Computed values

DD-PBE0 gives a substitutional fluorine impurity (F_O) in an amorphous oxide of In and Ga in the atomic ratio 1:2 (at an O site originally bonded to Ga at 1.88 Å, Ga at 1.91 Å, Ga at 1.95 Å) (remark: a learned potential made the glass; not checked against measurements; one site in one model) an E$_{c}$ − ε(+1/−1) of -0.39 eV. HISS predicts that (O$_{2}$)_i in a-InGaO (In:Ga = 3:1) (at a site beside a void where it rests at charge 0 as a triplet O2 molecule, with O bonded to no metal, and O bonded to no metal) (remark: a learned potential made the glass; not checked against measurements, and a related check on crystals missed; one site in one model) has an E$_{c}$ − ε(0/−2) of 0.87 eV, an E$_{c}$ − ε(0/−1) of 0.91 eV and an E$_{c}$ − ε(−1/−2) of 0.83 eV.